Simulation summary

Crystal; Symmetry; Theory; V/N [Å³ per atom]
hexagonal Gd3CHSe2; P6_3/mmc; DFT (PBE); 19.4